BaMgIrIn2 (P4/mmm)
functional: r2SCAN
computed band gap: 0.00 eV